First-principles data

Q: What does rMS-RPBEl give for EuFeCoP2 (I-4m2)?
A: The heat of formation is -0.86 eV atom⁻¹.

Task: estimate the r²SCAN result for Sn2Si3 (C2/m).
Answer: heat of formation 0.12 eV atom⁻¹

Q: What does r2SCAN+rVV10 give for Mo3S2Te4 (P3m1)?
A: The heat of formation is -0.32 eV atom⁻¹.

Q: What does r2SCAN+D3(BJ) give for BiGaTeO6 (P312)?
A: The heat of formation is -1.53 eV atom⁻¹.